{"compound": "amorphous InGaZnO₄ with a low mass density of 5.53 g cm⁻³", "system": "H atom (of a hydroxyl; nearest O at 0.973 and 1.94 Å; its O has Ga at 1.91 Å (which has 5 O), In at 2.18 Å (5 O)) at interstitial H (charge -1; as a hydroxyl; nearest metals Ga at 2.4 Å, In at 2.8 Å, In at 2.8 Å, Ga at 2.9 Å and Zn at 2.9 Å)", "method": "LAK on r2SCAN geometries", "remark": "such values missed their lab check, which had only other elements; a learned potential made the glass; it may ionize in a larger cell; metals trap two of the electrons, and in HSE06 such forms are almost never as stable as charge +1; includes a lasting rearrangement of the glass", "C_Q(²H) [MHz]": 0.271, "quadrupole asymmetry parameter η": 0.04}